First-principles data

We ran DFT-PBE on Cd2Sn2S3Te (Pmmm) and found that its electronic density of states near the Fermi level (within about 0.2 eV) is 0.202 states/eV per atom.

When SnZn2Se2Te (P-3m1) is calculated with RPBE, the electronic density of states near the Fermi level (within about 0.2 eV) is 0.141 states/eV per atom.

When chromium(III) telluride (Cr2Te3) (R-3, No. 148) is calculated with DFT (LDA) (remark: doubtful), the electronic density of states near the Fermi level (within about 0.2 eV) is 0.449 states/eV per atom and the electron spin polarization in an energy window around EF is 19.79 %.

When ReMn5Pt2 (Amm2) (-1.6% uniaxial strain along [001]) is calculated with SCAN, the electronic density of states near the Fermi level (within about 0.2 eV) is 0.464 states/eV per atom.

When CdI2-type palladium ditelluride is calculated with LDA+SOC, the electronic density of states near the Fermi level (within about 0.2 eV) is 0.500 states/eV per atom.

When CoLu2O6Zr (Fm-3m, No. 225) is calculated with BLYP, the electronic density of states near the Fermi level (within about 0.2 eV) is 0.330 states/eV per atom, the electron spin polarization in an energy window around EF is 71.40 % and the largest local spin magnetic moment μ_spin is 0.642 Bohr magnetons.

When CoNiPd2 (Pmm2, No. 25) is calculated with r2SCAN+rVV10, the electronic density of states near the Fermi level (within about 0.2 eV) is 0.790 states/eV per atom, the Fermi velocity averaged over the Fermi surface is 3.760 10⁵ m/s, the electron spin polarization in an energy window around EF is -69.83 % and the largest local spin magnetic moment μ_spin is 2.135 Bohr magnetons.

We ran DFT (LDA) on ReSTe (R3m, No. 160) and found that its electronic density of states near the Fermi level (within about 0.2 eV) is 0.804 states/eV per atom and its Fermi velocity averaged over the Fermi surface is 2.961 10⁵ m/s.